| Crystal | Space group | Case | Functional | Remark | Result |
|---|---|---|---|---|---|
| otherwise unpassivated InN(10-10) surface | - | reaction SiH3* → SiH2* + H* (decomposition of an adsorbed fragment; the group's H moves to a surface N atom that is two bonds from its site, and its Si atom bonds to a surface In atom that is three or more bonds from its site) at two bonded surface atoms (In-H and N-SiH3), 1.61 nm² surface cell | r2SCAN+rVV10 | other bonds change too; the product isn't quite the equation's | ZPE correction to the reaction energy 0.02 eV |
| Pd in place of one Pt atom 1.0 Å below the Si-terminated PtSi(011) surface | - | axes b < a < c | BEEF-vdW on rescaled rev-vdW-DF2 geometries | the same calculation in rev-vdW-DF2 missed its lab check on pure metals | E_sub (Pd replacing Pt, solid Pd and Pt as references) 0.30 eV; energy of segregation from the corresponding site 4.0 Å deep to this site (negative if favorable) 0.08 eV |
| splitting of chemisorbed CH3NH2 into adsorbed CH3NH and a hydrogen adatom on Al-terminated NiAl(100) | - | - | r2SCAN+rVV10//rev-vdW-DF2 | not checked against measurements | energy of reaction with all species adsorbed separately -0.91 eV |
| platinum dialuminide (PtAl2) | Fm-3m | CaF2-type, tensile loading along [100] at a fixed hydrostatic tensile stress of 2 GPa, remaining stresses relaxed, σ and ε referenced to the hydrostatic state | r2SCAN | past the first instability in r2SCAN | deformation enthalpy at 10% elongation 43.9 meV atom⁻¹; deformation enthalpy at 12.5% elongation 66.2 meV atom⁻¹; deformation enthalpy at 15% elongation 92.8 meV atom⁻¹; deformation enthalpy at 17.5% elongation 123.7 meV atom⁻¹; deformation enthalpy at 20% elongation 158.9 meV atom⁻¹; deformation enthalpy at 22.5% elongation 198.9 meV atom⁻¹ |
| amorphous InGaO_x (In/Ga = 1/2) | - | In atom (bonded to 5 O; 3.43 Å from the defect) at interstitial H (charge -1; as a hydroxyl; nearest metals Ga at 2.4 Å, Ga at 2.4 Å, Ga at 2.5 Å, In at 2.6 Å and Ga at 3.1 Å) | HSE06 on r2SCAN geometries | such values missed their lab check, which had only other elements; a learned potential made the glass; metals trap two of the electrons, and in HSE06 such forms are almost never as stable as charge +1; includes a lasting rearrangement of the glass | QCC C_Q for In-115 -229 MHz |
| hexagonal gallium mononitride | - | indium-scandium pair (In_{Ga}–Sc_{Ga}), charge 0, atom: N with 2 Ga at 1.92 Å, 1 Sc at 2.05 Å and 1 In at 2.10 Å, 2.1 Å from the defect | r2SCAN | - | QTAIM atomic charge of N in the ground state -1.64 e; Bader charge difference Δq of N (defective minus pristine crystal) -0.03 e |
| β-Ga2O3:Pb (C2/m) with [Pb] = 3.2×10²¹ cm⁻³ (8.33% of the Ga sites) | - | periodic array of neutral dopants, site beside 6 O, at the undoped r2SCAN lattice, a competing form, moved to the site beside 4 O, site symmetry m | r2SCAN | not checked against measurements | energy relative to the preferred form with site symmetry m 0.47 eV; interatomic distance from Pb averaged over its first nearest neighbors (1NN) 2.087 Å; shortest distance from Pb to an atom in its first coordination shell 2.065 Å; longest bond length around Pb 2.096 Å; Pb off-center displacement 0.03 Å |
| O vacancy plus 2 H near the a-HfO2/a-SiO2 heterointerface, model 2 | - | in the amorphous HfO2, 1.0 Å away from interface 1 | HSE06 | one site in one model | net spin polarization N↑ − N↓ in charge state 0 0.00 μB |
| bare Si(100), with buckled dimers (p(2×2)) | - | reaction AlCl3 → AlCl2* + Cl* (dissociative adsorption), 1.18 nm² cell | HSE06-D3(BJ)//r2SCAN+rVV10 | r2SCAN+rVV10 missed its lab check on barriers; a lower path may exist; the saddle may be that of another motion | forward barrier from the adsorbed state 0.51 eV; ETS relative to the separated reactants -1.87 eV; reverse activation energy 0.27 eV |
| product complex for the gas-phase ligand-exchange reaction RhCl(PF3)2 + SiH(CH3)3 → RhH(PF3)2 + SiCl(CH3)3 | - | multiplicity = 1 | ωB97X-D3(BJ) | - | Rh-Cl internuclear distance for the bond broken in going from reactants to products 2.45 Å; Mayer bond order of the Rh–Cl bond broken in the reaction 0.39; Si-H internuclear distance for the bond broken in going from reactants to products 3.17 Å; Mayer bond order of the Si–H bond broken in the reaction 0.00; r_Rh–H (bond formed during the reaction) 1.63 Å; bond order (Mayer) of the Rh–H bond formed on going from reactants to products 0.73 |
| SiCl4* ⟶ SiCl3* + Cl* on a 9.1 nm⁻² Cl-precovered, Si-terminated NbSi2(10-12) surface | - | surface cell area 1.53 nm² | harmonic transition-state theory on r2SCAN+rVV10//rev-vdW-DF2 | the same calculation in rev-vdW-DF2 missed its lab check on clean surfaces' barriers; the surface itself rearranges; the layer rearranges into a lower form than its reference; the layer has a lower arrangement that the search missed; the barrier may be too high, as the path starts above the reactants' lowest state; counts from the reactant's rearranged layer; the top may be too high, as its layer is in a higher form than the reactant's; the search may have missed a lower arrangement of the layer; may include a further rebuilding of the surface; the barrier may be too low, as DFT didn't follow the whole path; may be too fast, as any rise to the separated fragments isn't counted | log10 k_fwd (s⁻¹) at 200 °C -11.9; log10 k_fwd (s⁻¹) at 300 °C -7.6; log10 k_fwd (s⁻¹) at 400 °C -4.5 |
| gas-phase dissociative electron attachment e⁻ + Sb(NEtMe)2(OH) → Sb(NEtMe)2 + OH⁻ | - | - | ωB97M-V//ωB97X-D3(BJ) | not checked against measurements | 0 K thermochemical limit for the reaction 1.95 eV |
| amorphous InGaZnO4 of low density (5.53 g/cm³) | - | In atom (neighbours O at 2.04, 2.13, 2.13, 2.17 and 2.17 Å; nearest metal Zn at 3.01 Å; 4.26 Å from the defect) at an O vacancy with one H 2.6 Å away (charge 0; as H on metal; the missing O was bonded to 1 Ga and 3 Zn; the metals nearest to the vacant site are Ga at 2.0 Å, Zn at 2.3 Å, Zn at 2.6 Å, Zn at 2.8 Å and Zn at 3.3 Å) | LAK on r2SCAN geometries | not checked against measurements; a learned potential made the glass; the structure isn't a minimum in HSE06; it may ionize in a larger cell; the isotropic part lacks core polarization; this form is never the stable one in HSE06 | a_iso(¹¹⁵In) 233 MHz; principal value of A(¹¹⁵In) with the smallest magnitude 230 MHz; principal ¹¹⁵In hyperfine coupling constant of intermediate magnitude 230 MHz; strongest principal hyperfine coupling to the indium-115 nucleus 238 MHz |
| reaction Sc(N(CH3)2)2* → Sc(N(CH3)2)* + N(CH3)2* on Sc/Si-terminated ScSi(010) (axes c < a < b) | - | - | harmonic transition-state theory on RPBE//rev-vdW-DF2 | the saddle has no imaginary mode on a rigid slab | log10 k_fwd (s⁻¹) at 200 °C 1.5; log10 k_fwd (s⁻¹) at 300 °C 3.6; log10 k_fwd (s⁻¹) at 400 °C 5.1; log10 of the backward rate constant in site⁻¹ s⁻¹ at 300 °C and unit coverages 9.1 |
| diffusion of the Si vacancy along the coincidence interface of B20 CoSi(001) with N-terminated TiN(111) | - | periodic interface cell with 6:15 surface cells, 0° between the lattices, TiN strain 1.5% × -2.4% | r2SCAN | this method missed its lab check; an idealized interface; the host has moments that may be an artifact; not relaxed in its magnetic state; r2SCAN probably overstates its magnetism; the interface was relaxed in a higher electronic state | migration energy barrier in the [100] direction 1.32 eV; migration energy barrier in the [010] direction 1.75 eV; lowest activation energy for migration along the boundary minus that in the bulk 0.25 eV; migration barrier in the easiest direction minus the bulk's, plus the segregation energy -0.89 eV |
| silicon dangling bond back-bonded to three O atoms with an F atom added, near the interface of SiO2 on silicon(001) (model 2) | - | in the amorphous SiO2, 2.6 Å away from interface 1 | r2SCAN | one site in one model; shallow levels aren't counted; a lower structure may be missing | q for all EF within the Si band gap 0.00 e |